MACE-MPA-0 (machine-learned potential) run on ordered La3As0.5P1.5 (Cm, monoclinic) finished: Voigt–Reuss–Hill shear modulus = 15.26 GPa, modulus of elasticity (Hill average) = 40.38 GPa, highest phonon frequency at q = 0 for the cell used in the calculation = 252.9 cm-1, energy of mixing ΔE_mix (reference states: La3P2 and La3As2, both in space group P-3m1) = 1.250 meV atom⁻¹, polycrystalline Poisson's ratio ν (Hill average) = 0.324, polycrystalline longitudinal sound velocity = 3.383 km s⁻¹
PET-OMAD-S (machine-learned potential) run on SrAg2S2 (I41/amd) finished: Voigt–Reuss–Hill shear modulus = 15.51 GPa, modulus of elasticity (Hill average) = 41.35 GPa, elastic stiffness c11 = 68.06 GPa, elastic stiffness c12 = 12.38 GPa, elastic stiffness c13 = 28.61 GPa, elastic stiffness c33 = 119.6 GPa
GGA-PBEsol run on SrBaAsCl (R3m, rhombohedral) finished: Voigt–Reuss–Hill shear modulus = 16.65 GPa, modulus of elasticity (Hill average) = 42.04 GPa, elastic stiffness c11 = 57.99 GPa, elastic stiffness c12 = 20.43 GPa, elastic stiffness c13 = 19.78 GPa
GGA-PBEsol run on PbSn4Te5 (R-3m, rhombohedral) finished: Voigt–Reuss–Hill shear modulus = 29.05 GPa, modulus of elasticity (Hill average) = 72.13 GPa, elastic stiffness c11 = 83.71 GPa, elastic stiffness c12 = 19.25 GPa, elastic stiffness c13 = 36.21 GPa, elastic stiffness c33 = 67.68 GPa